First-principles data

With DFT (r2SCAN), we obtain for melilite-type Ge2O7Sr2Zn a specific heat at constant volume at 298 K of 0.464 J g⁻¹ K⁻¹. With DFT (r2SCAN), we obtain for Mg6O8Si (Fm-3m) a specific heat at constant volume at 298 K of 0.860 J g⁻¹ K⁻¹. With r2SCAN+rVV10, we obtain for calcium phosphide (C2/m) a specific heat at constant volume at 298 K of 0.632 J g⁻¹ K⁻¹. With DFT (r2SCAN), we obtain for Tb2O3 (Ia-3) a specific heat at constant volume at 298 K of 0.279 J g⁻¹ K⁻¹. With DFT (r2SCAN), we obtain for CdS4Sc2 thiospinel a specific heat at constant volume at 298 K of 0.479 J g⁻¹ K⁻¹. Calculations on triple perovskite barium nickel niobate with r2SCAN+U yield a specific heat at constant volume at 298 K of 0.380 J g⁻¹ K⁻¹. Calculations on zinc-blende InP (F-43m) with r2SCAN+rVV10 yield a specific heat at constant volume at 298 K of 0.308 J g⁻¹ K⁻¹. Calculations on paramontroseite vanadium dioxide with r2SCAN+U yield a specific heat at constant volume at 298 K of 0.651 J g⁻¹ K⁻¹. With DFT (r2SCAN), we obtain for BaCu(CO3)F2 (Pbcm) a specific heat at constant volume at 298 K of 0.487 J g⁻¹ K⁻¹. Calculations on AlSiCN (P3m1) with DFT (r2SCAN) yield a specific heat at constant volume at 298 K of 0.695 J g⁻¹ K⁻¹. With r2SCAN+rVV10, we obtain for As2Ba2Mg (Cmc21) a specific heat at constant volume at 298 K of 0.267 J g⁻¹ K⁻¹. Calculations on PtH2Cl6 (C2/c) with r2SCAN+rVV10 yield a specific heat at constant volume at 298 K of 0.460 J g⁻¹ K⁻¹. Calculations on Ag2HgI4 (I-4) with r2SCAN+rVV10 yield a specific heat at constant volume at 298 K of 0.186 J g⁻¹ K⁻¹. Calculations on C2H4O2N2 (P21/c) with r2SCAN+rVV10 yield a specific heat at constant volume at 298 K of 1.13 J g⁻¹ K⁻¹. Calculations on Bi5Cl12Ga3 (R-3c) with r2SCAN+rVV10 yield a specific heat at constant volume at 298 K of 0.280 J g⁻¹ K⁻¹. With r2SCAN+rVV10, we obtain for Ca2SnSe3 (P-3m1) a specific heat at constant volume at 298 K of 0.331 J g⁻¹ K⁻¹. With DFT (r2SCAN), we obtain for AlCu4In3Se8 (P1) a specific heat at constant volume at 298 K of 0.301 J g⁻¹ K⁻¹. With DFT (r2SCAN), we obtain for Ag2BaF2SrTe2 (P4mm) a specific heat at constant volume at 298 K of 0.262 J g⁻¹ K⁻¹. Calculations on CoCr3Mg2S8 (R-3m) with DFT (r2SCAN) yield a specific heat at constant volume at 298 K of 0.583 J g⁻¹ K⁻¹. Calculations on MnNiO6Ti2 (R3) with r2SCAN+U yield a specific heat at constant volume at 298 K of 0.620 J g⁻¹ K⁻¹. With r2SCAN+U, we obtain for Ca5FeSi6O18 (P-1) a specific heat at constant volume at 298 K of 0.714 J g⁻¹ K⁻¹. Calculations on BiFO2Zn (P4mm) with r2SCAN+rVV10 yield a specific heat at constant volume at 298 K of 0.322 J g⁻¹ K⁻¹. Calculations on AsOYZn (P4/nmm) with DFT (r2SCAN) yield a specific heat at constant volume at 298 K of 0.363 J g⁻¹ K⁻¹. Calculations on YZr2F11 (Ibam) with DFT (r2SCAN) yield a specific heat at constant volume at 298 K of 0.610 J g⁻¹ K⁻¹. With DFT (r2SCAN), we obtain for Ba5Bi2O10 (Cc) a specific heat at constant volume at 298 K of 0.289 J g⁻¹ K⁻¹. With r2SCAN+rVV10, we obtain for BiCa3P (Pnma) a specific heat at constant volume at 298 K of 0.326 J g⁻¹ K⁻¹. Calculations on Ba2Zn2Sb2O (P63/mmc) with r2SCAN+rVV10 yield a specific heat at constant volume at 298 K of 0.249 J g⁻¹ K⁻¹. Calculations on AlCuTe4Zn2 (I-42m) with r2SCAN+rVV10 yield a specific heat at constant volume at 298 K of 0.259 J g⁻¹ K⁻¹. With r2SCAN+U, we obtain for NiO6Pt2Zn (Cmmm) a specific heat at constant volume at 298 K of 0.293 J g⁻¹ K⁻¹. With r2SCAN+rVV10, we obtain for chromium thiophosphate (P-1) a specific heat at constant volume at 298 K of 0.596 J g⁻¹ K⁻¹. Calculations on F6MoZn (R-3) with r2SCAN+U yield a specific heat at constant volume at 298 K of 0.616 J g⁻¹ K⁻¹. Calculations on CaLa2O6Pt (P21/c) with DFT (r2SCAN) yield a specific heat at constant volume at 298 K of 0.332 J g⁻¹ K⁻¹.